When LuScO2 (R-3m) is calculated with MS-B86bl (remark: doubtful), the computed energy gap between occupied and unoccupied states is 0.000 eV.